First-principles data

amorphous InGaZnO4 (cooled at 3 K/ps), O atom (bonded to 2 In and 1 Ga at 1.83 to 2.23 Å), defect-free, quenched sample 5 by r²SCAN (remark: such values missed their lab check; a learned potential made the glass) → nuclear quadrupole coupling constant C_Q of ¹⁷O 5.30 MHz, quadrupole asymmetry parameter η 0.47
amorphous In-Ga-Zn oxide (In:Ga:Zn = 4:2:3), O atom (bonded to 3 In and 1 Zn; 3.47 Å from the defect) at interstitial H (charge -1; as a hydroxyl; nearest metals In at 2.6 Å, In at 2.8 Å, Zn at 2.8 Å, In at 2.9 Å and Zn at 3.0 Å) by r²SCAN (remark: such values missed their lab check; a learned potential made the glass; it may ionize in a larger cell; metals trap two of the electrons, and in HSE06 such forms are almost never as stable as charge +1) → nuclear quadrupole coupling constant C_Q of ¹⁷O 2.69 MHz, quadrupole asymmetry parameter η 0.25
a-InGaZnO (In:Ga:Zn = 3:1:1), O atom (bonded to 3 In and 1 Zn; 3.17 Å from the defect) at an O vacancy holding two H (charge 0; as two H on metals; the missing O was bonded to 1 In and 3 Zn; nearest metals Zn at 1.9 Å, Zn at 2.1 Å, In at 2.1 Å, Zn at 2.8 Å and Zn at 3.3 Å) by LAK on r2SCAN geometries (remark: such values missed their lab check; a learned potential made the glass) → nuclear quadrupole coupling constant C_Q of ¹⁷O 2.45 MHz
amorphous In-Ga-Zn oxide (In:Ga:Zn = 3:1:2), O atom (neighbours Zn at 2.03 Å (which has 4 O), In at 2.12 Å (6 O), In at 2.14 Å (5 O), Zn at 2.23 Å (4 O); 3.64 Å from the defect) at an O vacancy holding two H (charge 0; as two H on metals; the missing O was bonded to 2 In, 1 Ga and 1 Zn; nearest metals In at 2.1 Å, In at 2.1 Å, Ga at 2.3 Å, Zn at 2.8 Å and Ga at 3.3 Å) by r²SCAN (remark: such values missed their lab check; a learned potential made the glass; includes a lasting rearrangement of the glass) → nuclear quadrupole coupling constant C_Q of ¹⁷O 2.55 MHz, quadrupole asymmetry parameter η 0.52
a-InGaZnO (In:Ga:Zn = 1:3:6), O atom (bonded to 3 Ga and 1 Zn at 1.91 to 2.34 Å), quenched, defect-free, sample ID 1 by r²SCAN (remark: such values missed their lab check; a learned potential made the glass) → nuclear quadrupole coupling constant C_Q of ¹⁷O -2.45 MHz, quadrupole asymmetry parameter η 0.53
a-InGaZnO (In:Ga:Zn = 2:1:1), O atom (bonded to 1 In and 2 Ga at 1.83 to 2.12 Å), quenched, defect-free, sample ID 4 by r²SCAN (remark: such values missed their lab check; a learned potential made the glass) → nuclear quadrupole coupling constant C_Q of ¹⁷O 3.95 MHz, quadrupole asymmetry parameter η 0.65
amorphous In-Ga mixed oxide with a molar In-to-Ga ratio of 1:1, O atom (bonded to 2 In and 2 Ga; 3.72 Å from the defect) at interstitial H (charge -1; as a hydroxyl; nearest metals Ga at 2.5 Å, In at 2.6 Å, In at 2.8 Å, In at 2.9 Å and In at 3.0 Å) by LAK on r2SCAN geometries (remark: such values missed their lab check; a learned potential made the glass; metals trap two of the electrons, and in HSE06 such forms are almost never as stable as charge +1; includes a lasting rearrangement of the glass) → nuclear quadrupole coupling constant C_Q of ¹⁷O 2.06 MHz